Simulation summary

Calculations on NbOI<sub>2</sub>-structured monolayer HfOF<sub>2</sub> (initialized with a polar distortion and relaxed) with DFT (LDA) (remark: the same calculation in r2SCAN+rVV10 missed its lab check; it has no polar well) yield a polar displacement of the metal sublattice along the M–O chain axis of 0.000 angstrom.